Computed values

Within HSE06 (partly with r²SCAN force constants) + T-matrix and Boltzmann transport, Sb on C's site in 4H-SiC (P63mc) (4H polytype, hexagonal (h) C site, charge +1, no free-carrier scattering, 1e20 defects/cm³) (remark: the same calculation in r2SCAN missed its lab check on dopants that give free carriers; the defect's scattering is probably a little low; from a small supercell, whose images affect the defect strongly) is found to have a κ_lat perpendicular to c at 300 K of 157 W/m·K and a lattice thermal conductivity along the c axis at 300 K of 140 W/m·K.

Interstitial Cu in α-Al2O3 (R-3c) (charge +1, no free-carrier scattering, 1e20 defects/cm³, averaged over directions) was studied in HSE06 (partly with r²SCAN force constants) + T-matrix and Boltzmann transport (remark: the same calculation in r2SCAN missed its lab check on dopants that give free carriers; the defect's scattering is probably a little low), where its 300 K lattice thermal conductivity with phonon MFPs boundary-limited to 20 nm equals 10.7 W/m·K, its 300 K lattice thermal conductivity with phonon MFPs boundary-limited to 100 nm equals 16.7 W/m·K and its 300 K lattice thermal conductivity with phonon MFPs boundary-limited to 1000 nm equals 23.8 W/m·K.

Interstitial Si in zinc-blende InP (F-43m) (charge +2, no free-carrier scattering, 1e20 defects/cm³) was studied in HSE06 (partly with r²SCAN force constants) + T-matrix and Boltzmann transport (remark: the same calculation in r2SCAN missed its lab check on dopants that give free carriers; the defect's scattering is probably a little low), where its 300 K lattice thermal conductivity with phonon MFPs boundary-limited to 20 nm equals 3.43 W/m·K, its 300 K lattice thermal conductivity with phonon MFPs boundary-limited to 100 nm equals 7.10 W/m·K and its 300 K lattice thermal conductivity with phonon MFPs boundary-limited to 1000 nm equals 15.4 W/m·K.

Within r²SCAN + T-matrix and Boltzmann transport, an arsenic-on-silicon substitution in β-trisilicon tetranitride (charge state -1, off-site As (interstitial–vacancy-like), free-carrier scattering neglected, defect concentration 1×10²⁰ cm⁻³, directionally averaged) (remark: this method missed its lab check on dopants that give free carriers; the defect's scattering is probably a little low; may not be converged in the phonon mesh; this method makes the pure crystal's conductivity far too high) is found to have a lattice thermal conductivity κL at 300 K including only the force-constant perturbation of the defect of 107 W/m·K.

Within r²SCAN + T-matrix and Boltzmann transport, a germanium-on-beryllium substitution in wurtzite beryllium monoxide (P6_3mc) (with 1 × 10²⁰ cm⁻³ of charge-neutral defects) (remark: this method missed its lab check) is found to have a κ_lat perpendicular to c at 300 K of 117 W/m·K and a lattice thermal conductivity along the c axis at 300 K of 123 W/m·K.

Within r²SCAN + T-matrix and Boltzmann transport, a silicon-on-indium substitution in zinc-blende indium monoarsenide (F-43m) (+1 charge state, excluding phonon scattering by free carriers) (remark: this method missed its lab check on dopants that give free carriers; the defect's scattering is probably a little low; the host's gap nearly or wholly closes in this functional) is found to have a κL at 300 K with 1 × 10¹⁷ defects/cm³ of 24.2 W/m·K, a phonon heat conductivity for 1 × 10¹⁸ defects per cubic centimetre at 300 K of 24.0 W/m·K, a κph (T = 300 K, n_def = 1 × 10¹⁹ cm⁻³) of 22.9 W/m·K, a κL at 300 K with 1 × 10²⁰ defects/cm³ of 17.1 W/m·K and a lattice thermal conductivity κL (300 K, 1e21 defects/cm³) of 8.14 W/m·K.

Within HSE06 (partly with r²SCAN force constants) + T-matrix and Boltzmann transport, a lanthanum-on-zinc substitution in IGZO (R3m) (ordered cell, q = +1, no phonon-electron scattering, n_def = 1e20 cm⁻³, isotropic average) (remark: the same calculation in r2SCAN missed its lab check on dopants that give free carriers; the defect's scattering is probably a little low; the real, disordered material conducts heat much less well) is found to have a lattice thermal conductivity κL at 300 K including only the force-constant perturbation of the defect of 16.9 W/m·K.

Within r²SCAN + T-matrix and Boltzmann transport, W on C's site in C (Fd-3m) (charge +1, 1 unpaired electron, no free-carrier scattering) (remark: this method missed its lab check on dopants that give free carriers; leaves out scattering by the defect's spin or reorientation; rough, as its electronic state depends on the k-points; the force constants are rough) is found to have a κL at 300 K with 1 × 10¹⁷ defects/cm³ of 2300 W/m·K, a phonon heat conductivity for 1 × 10¹⁸ defects per cubic centimetre at 300 K of 2040 W/m·K, a κph (T = 300 K, n_def = 1 × 10¹⁹ cm⁻³) of 1180 W/m·K and a κL at 300 K with 1 × 10²⁰ defects/cm³ of 315 W/m·K.

A vanadium-on-hafnium substitution in m-hafnium(IV) oxide (+1 charge state, 1 × 10²⁰ defects per cm³, excluding scattering by free carriers, isotropic average) was studied in HSE06 (partly with r²SCAN force constants) + T-matrix and Boltzmann transport (remark: the same calculation in r2SCAN missed its lab check on dopants that give free carriers; the defect's scattering is probably a little low; the host's anharmonic force constants fit less well than usual), where its 300 K lattice thermal conductivity with phonon MFPs boundary-limited to 20 nm equals 4.49 W/m·K, its 300 K lattice thermal conductivity with phonon MFPs boundary-limited to 100 nm equals 6.37 W/m·K and its 300 K lattice thermal conductivity with phonon MFPs boundary-limited to 1000 nm equals 8.52 W/m·K.

A nickel-on-gallium substitution in ZB gallium monoarsenide (charge state -1, 2 unpaired electrons, free-carrier scattering neglected, defect concentration 1 × 10²⁰ cm⁻³) was studied in r²SCAN + T-matrix and Boltzmann transport (remark: this method missed its lab check on dopants that give free carriers; the defect's scattering is probably a little low; leaves out scattering by the defect's spin or reorientation), where its 300 K lattice thermal conductivity with phonon MFPs boundary-limited to 20 nm equals 5.83 W/m·K, its 300 K lattice thermal conductivity with phonon MFPs boundary-limited to 100 nm equals 10.9 W/m·K and its 300 K lattice thermal conductivity with phonon MFPs boundary-limited to 1000 nm equals 16.2 W/m·K.

A lithium interstitial defect in wurtzite zinc monoxide (P6_3mc) (q = +1, n_def = 1 × 10²⁰ cm⁻³, no scattering by free carriers) was studied in PBEsol (partly with r²SCAN force constants) + T-matrix and Boltzmann transport (remark: the same calculation in r2SCAN missed its lab check on dopants that give free carriers; the defect's scattering is probably a little low), where its κ_lat perpendicular to c at 300 K equals 34.8 W/m·K and its lattice thermal conductivity along the c axis at 300 K equals 38.8 W/m·K.

A substitutional gold dopant in alpha-germanium (q = -1, n_def = 1 × 10²⁰ cm⁻³, no scattering by free carriers) was studied in r²SCAN + T-matrix and Boltzmann transport (remark: this method missed its lab check on dopants that give free carriers; rough, as its electronic state depends on the k-points; sensitive to a small gap between the defect's levels), where its 300 K lattice thermal conductivity with phonon MFPs boundary-limited to 20 nm equals 5.69 W/m·K, its 300 K lattice thermal conductivity with phonon MFPs boundary-limited to 100 nm equals 9.36 W/m·K and its 300 K lattice thermal conductivity with phonon MFPs boundary-limited to 1000 nm equals 12.8 W/m·K.

A copper interstitial defect in zinc-blende aluminium arsenide (q = +1, n_def = 1 × 10²⁰ cm⁻³, no scattering by free carriers) was studied in PBEsol (partly with r²SCAN force constants) + T-matrix and Boltzmann transport (remark: the same calculation in r2SCAN missed its lab check on dopants that give free carriers; the defect's scattering is probably a little low), where its 300 K lattice thermal conductivity with phonon MFPs boundary-limited to 20 nm equals 5.85 W/m·K, its 300 K lattice thermal conductivity with phonon MFPs boundary-limited to 100 nm equals 11.0 W/m·K and its 300 K lattice thermal conductivity with phonon MFPs boundary-limited to 1000 nm equals 18.3 W/m·K.

A vanadium-on-aluminum substitution in w-aluminium nitride (charge q = 0, 2S = 2, n_def = 1×10²⁰ cm⁻³, direction-averaged) was studied in r²SCAN + T-matrix and Boltzmann transport (remark: this method missed its lab check; leaves out scattering by the defect's spin or reorientation), where its 300 K lattice thermal conductivity with phonon MFPs boundary-limited to 20 nm equals 31.0 W/m·K, its 300 K lattice thermal conductivity with phonon MFPs boundary-limited to 100 nm equals 68.1 W/m·K and its 300 K lattice thermal conductivity with phonon MFPs boundary-limited to 1000 nm equals 119 W/m·K.

Within r²SCAN + T-matrix and Boltzmann transport, a silicon-on-phosphorus substitution in zinc-blende boron monophosphide (F-43m) (q = -1, n_def = 1 × 10²⁰ cm⁻³, no scattering by free carriers) (remark: this method missed its lab check on dopants that give free carriers; the change in the bonds probably reaches beyond the atoms calculated) is found to have a 300 K lattice thermal conductivity with phonon MFPs boundary-limited to 20 nm of 33.5 W/m·K, a 300 K lattice thermal conductivity with phonon MFPs boundary-limited to 100 nm of 101 W/m·K and a 300 K lattice thermal conductivity with phonon MFPs boundary-limited to 1000 nm of 254 W/m·K.

Within PBEsol (partly with r²SCAN force constants) + T-matrix and Boltzmann transport, Ge on Mg's site in MgO (Fm-3m) (charge +2, no free-carrier scattering, 1e20 defects/cm³) (remark: the same calculation in r2SCAN missed its lab check on dopants that give free carriers) is found to have a lattice thermal conductivity at 300 K with defect scattering from the mass difference only of 45.7 W/m·K.